orthorhombic Sc8Sn2SeS5 in No. 71
functional: PET-MAD-S 1.6 (machine-learned potential)
volume: 20.0 Å³/atom

MgPd2 in Pnma, (010) surface, 8.2 Å film
functional: r²SCAN+SOC
theoretical band gap: 0.00 eV

wolframite-type MgWO4 in P2/c, Se substituting for O (next to 1 W), 1 in 16
functional: r²SCAN+rVV10
remark: doubtful: it includes the strain energy of another functional's geometry
substitution energy: 5.76 eV

InNiGe in F-43m
functional: optB86b-vdW
density of states within about 0.4 eV of the Fermi level: 0.377 states/eV per atom

orthorhombic SiGe in No. 58
functional: PBEsol
energy of formation: 0.02 eV/atom

Zr4TiNbN6 in P3m1, neutral Ti vacancy, 48-atom cell, from the pure elements
functional: HSE06
remark: doubtful: it includes the strain energy of another functional's geometry
defect formation energy: 2.71 eV

magnesium metasilicate post-perovskite in No. 63, Pb-on-Si substitution, 1 of 6 replaced
functional: HSE06
theoretical widest gap near the Fermi level: 4.065 eV
theoretical gap between filled and empty levels: 4.065 eV
observed: undoped MgSiO3 (enstatite, Pbca): band gap = 8.8 eV (300 K, normal-incidence specular reflectance)

Zr2TaS6, neutral S vacancy (next to 2 Ta and 1 Zr) in a sheet, 27-atom cell
functional: r2SCAN
remark: doubtful
density of states within about 0.4 eV of the Fermi level: 0.329 states/eV per atom

Sr2IrPtSn4 in Amm2
functional: BLYP
energy of formation: -0.59 eV/atom

tetragonal Ti4CrGe3 in No. 140, (101) surface plane, d_slab = 8.8 Å
functional: PBEsol
surface energy: 2.11 J/m2

tetragonal TiNi5Si in No. 123, Co-on-Ni substitution (12-fold site), 1 of 20 replaced
functional: LDA
density of states within about 0.4 eV of the Fermi level: 0.243 states/eV per atom

orthorhombic Mg2TiSiN4 in No. 31, neutral missing Si atom, 32-atom simulation cell, with respect to the elemental phases
functional: r2SCAN
defect formation energy: 11.83 eV

hexagonal niobium(IV) selenide in No. 187, Pb-on-Nb substitution (site 3 of 3), 1 of 12 replaced
functional: SOGGA
remark: doubtful: it includes the strain energy of another functional's geometry
substitution energy: 4.00 eV

hexagonal Ti2Co3Ge in No. 194, (10-10) surface plane, d_slab = 12.5 Å
functional: LDA
remark: doubtful: it includes the strain energy of another functional's geometry
surface energy: 2.97 J/m2

Ta3Ir5 in Cmmm, Ag substituting for Ir (site 1 of 3), 1 in 20
functional: r2SCAN
density of states within about 0.4 eV of the Fermi level: 0.643 states/eV per atom

tetragonal Fe5Sb4 in No. 87
functional: PBEsol
theoretical band gap: 0.00 eV

orthorhombic Cs4Mg2SnSi in No. 38
functional: r2SCAN
energy of formation: -0.13 eV/atom

Sn3PtS3Se5 in P3m1
functional: r2SCAN
theoretical widest gap near the Fermi level: 0.484 eV
theoretical gap between filled and empty levels: 0.484 eV

tetragonal TiV2MoO10 in No. 75, neutral missing O atom (next to 1 Mo and 1 V), 28-atom supercell
functional: TM
theoretical widest gap near the Fermi level: 1.176 eV
theoretical gap between filled and empty levels: 0.000 eV

tetragonal Ir3Ni4 in No. 139
functional: PBEsol
remark: doubtful: the average over energy may be far from the value at the Fermi level itself, and can even change the other way
density of states within about 0.4 eV of the Fermi level: 1.537 states/eV per atom

rhombohedral Ga3B2P3Sb2 in No. 160, (11-20) surface plane, d_slab = 5.6 Å
functional: r2SCAN
electron affinity: 4.66 eV

rhombohedral CaZnSbH in No. 160, S-on-Sb substitution, 1 of 8 replaced
functional: PBEsol
substitution energy: -0.42 eV

trigonal CsMnBiCl6 in No. 149, (11-20) surface plane, d_slab = 3.4 Å
functional: HSE06
largest spin moment on one atom: 4.452 μB

hexagonal Ca3Mg4 in No. 176, (10-10) surface plane, d_slab = 8.1 Å
functional: PBEsol
work function: 2.88 eV

orthorhombic TaWN2 in No. 36, (110) surface plane, d_slab = 4.1 Å
functional: r2SCAN
surface energy: 2.62 J/m2

triclinic Ag2CuAsO4 in No. 1, Cd-on-Cu substitution, 20% Cd doping
functional: r²SCAN+D4
theoretical widest gap near the Fermi level: 0.215 eV
theoretical gap between filled and empty levels: 0.000 eV

NaCl-type tin monoarsenide
functional: r²SCAN+rVV10
remark: doubtful: it includes the strain energy of another functional's geometry
energy of formation: -0.09 eV/atom

CuGa2Te4 in P-42m, Sb substituting for Te, 1 in 16
functional: r2SCAN
density of states within about 0.4 eV of the Fermi level: 0.374 states/eV per atom

VMn3Te8, atomically thin sheet
functional: BEEF-vdW
work function: 4.98 eV

rhombohedral Mo3Se4 in No. 148, Te-on-Se substitution (3-fold site), 1 of 16 replaced
functional: PBEsol
substitution energy: 0.53 eV

hexagonal Y3InO in No. 194, Se-on-O substitution, 1 of 6 replaced
functional: HSE06
density of states within about 0.4 eV of the Fermi level: 0.739 states/eV per atom

Ag2GeTe3 in Cm, neutral Te-on-Ge antisite, 30-atom cell, from the pure elements
functional: SevenNet-0 (machine-learned potential)
defect formation energy: 0.47 eV